Simulation summary

We ran transition-state theory with Eckart tunneling on r²SCAN-D4//ωB97X-D3(BJ) on the gas-phase abstraction W((CH3)3CN)2(N(CH3)2)2 + CH3 → W((CH3)3CN)2(CH3NCH2)(N(CH3)2) + CH4 (remark: not checked against measurements) and found that its log10 of the high-pressure-limit rate constant (cm³ molecule⁻¹ s⁻¹) at 100 °C is -15.5, its log10 of the high-pressure-limit rate constant (cm³ molecule⁻¹ s⁻¹) at 200 °C is -15.2, its log10 of the high-pressure-limit rate constant (cm³ molecule⁻¹ s⁻¹) at 300 °C is -14.9 and its log10 of the high-pressure-limit rate constant (cm³ molecule⁻¹ s⁻¹) at 400 °C is -14.6.
We ran transition-state theory with Eckart tunneling on PBE0-D3(BJ)//ωB97X-D3(BJ) on the gas-phase protolysis MoO2(acac)2 + HCOOH → MoO2(HCOO)(acac) + Hacac (Hacac: acetylacetone (enol), acac: acetylacetonate) (remark: the same calculation in ωB97M-V missed its lab check on rates; overstated, as the saddle lies below the reactants) and found that its log10 of the high-pressure-limit rate constant (cm³ molecule⁻¹ s⁻¹) at 100 °C is -13.6, its log10 of the high-pressure-limit rate constant (cm³ molecule⁻¹ s⁻¹) at 200 °C is -13.9, its log10 of the high-pressure-limit rate constant (cm³ molecule⁻¹ s⁻¹) at 300 °C is -14.1 and its log10 of the high-pressure-limit rate constant (cm³ molecule⁻¹ s⁻¹) at 400 °C is -14.2.